Ag2Ga2TeSe3 (space group C2) / r2SCAN with spin–orbit coupling (remark: The undoped crystal's own electrons and holes change the coefficient by 10 μV/K or more up to 10¹⁸ per cm³ at 900 K, and the second set's often at heavier doping and lower temperature too. Those values hang on the gap, and on giving electrons and holes the same relaxation time. r2SCAN usually makes a gap too narrow. HSE06 gives these bands a gap of 1.29 eV) / undoped conductivity over relaxation time (600 K) 0.0015 ×10¹⁸ per Ω m s / undoped conductivity over relaxation time (900 K) 0.040 ×10¹⁸ per Ω m s
Ho2O2S (space group P-3m1), electrons / hybrid DFT (HSE06) / highest power factor over relaxation time (with a coefficient of at least 100 microvolt per K, 300 K) 7.1 ×10¹⁰ W/(m K² s)
3R-molybdenum(IV) selenide / DFT (r2SCAN) / Frohlich mass (hole) 0.92 m_e / Frohlich mass (electron) 0.64 m_e
rhombohedral dysprosium oxide fluoride / DFT (r2SCAN) / highest phonon frequency 584 cm-1 / highest longitudinal phonon frequency at gamma 584 cm-1 / mean phonon frequency 292 cm-1 / Debye temperature of the mean phonon frequency 561 K / widest phonon gap 0 cm-1 / zero point energy 54.3 meV/atom
ZnInAlTe4 (space group I-4) / r2SCAN+rVV10 / highest phonon frequency 329 cm-1 / highest longitudinal phonon frequency at gamma 327 cm-1 / mean phonon frequency 136 cm-1 / Debye temperature of the mean phonon frequency 261 K / widest phonon gap 72 cm-1 / zero point energy 25.3 meV/atom
BaCuMgF7 (space group P21/c), at 300 K / DFT (r2SCAN) / frequency below which heat is carried in 100 nm grains (50%) 49 cm-1 / frequency below which heat is carried in 100 nm grains (90%) 202 cm-1
Mg2NbN3 (space group C2/c), at 600 kelvin / DFT (r2SCAN) / median speed (heat carriers along the best direction) 4.0 km/s / median lifetime (heat carriers along the best direction) 9.2 ps
Ba3Hf2O5S2 (space group I4/mmm), at 300 kelvin / DFT (r2SCAN) / median speed (heat carriers along the worst direction) 2.3 km/s / median lifetime (heat carriers along the worst direction) 42 ps
BaNd2NiO5 (space group Immm) / r2SCAN+U / rms displacement at 298 K (Ba, a) 0.157 Å / rms displacement at 298 K (Ba, b) 0.101 Å / rms displacement at 298 K (Ba, c) 0.089 Å / rms displacement at 298 K (Nd, a) 0.065 Å / rms displacement at 298 K (Nd, b) 0.064 Å / rms displacement at 298 K (Nd, c) 0.061 Å
Cu2MgSnTe4 (space group I-4) / HSE06 with spin–orbit coupling / undoped conductivity over relaxation time (300 K) 4.5e-05 ×10¹⁸ per Ω m s / undoped conductivity over relaxation time (600 K) 0.025 ×10¹⁸ per Ω m s / undoped conductivity over relaxation time (900 K) 0.26 ×10¹⁸ per Ω m s
CaSn4Te5 (space group I4/mmm) / r2SCAN+rVV10 / theoretical least direct gap with spin-orbit coupling 0.17 eV
stannite CuZn2InS4 / DFT (r2SCAN) / rms displacement along one axis at 298 K (Cu) 0.123 Å / rms displacement along one axis at 298 K (Zn) 0.106 Å / rms displacement along one axis at 298 K (In) 0.099 Å / rms displacement along one axis at 298 K (S) 0.093 Å